Calculated properties

When Hf1 N3 Ti2 (101̄0) (P3̄m1) (5.3 Å film) is calculated with AM05 (remark: doubtful: it includes the strain energy of another functional's geometry), the surface energy per unit area is 3.0 J/m2.

We ran DFT-LDA on O3 S1 Sc4 Se2 (100) (C2) (4.4 Å film) (remark: doubtful: it includes the strain energy of another functional's geometry) and found that its surface energy per unit area is 0.5 J/m2.

We ran PET-OMat-S (machine-learned potential) on Os1 Sb1 Se1 (001) (P2₁/c) (5.9 Å film) and found that its surface energy per unit area is 1.0 J/m2.

When the (10-10) surface of SnO2 (P3121) (10.6 Å film) is calculated with r²SCAN (remark: doubtful: it includes the strain energy of another functional's geometry), the surface energy per unit area is 0.2 J/m2.

When lanthanum copper oxysulfide (100) (P4/nmm) (4.0 Å film) is calculated with PBE+D3(BJ) (remark: doubtful: it includes the strain energy of another functional's geometry), the surface energy per unit area is 1.0 J/m2.

We ran GGA-PBEsol on the (100) surface of rutile-type PdF2 (P42/mnm) (12.0 Å film) and found that its surface energy per unit area is 0.5 J/m2.

When boron nitride (110) (F4̄3m) (6.4 Å film) is calculated with MS2 (remark: doubtful: it includes the strain energy of another functional's geometry), the surface energy per unit area is 3.1 J/m2.

When EuGe2-type calcium disilicide (112̄0) (P3̄m1) (11.6 Å film) is calculated with PET-OMAD-S (machine-learned potential), the surface energy per unit area is 0.8 J/m2.